[GGA-PBEsol] orthorhombic ZnGa2Se2S2 (Cmm2), 1 + 1 superlattice: mean electron mass = 0.17 electron masses
[rev-vdW-DF2] MnPtS4 (C2/m): calculated band gap = 0.00 eV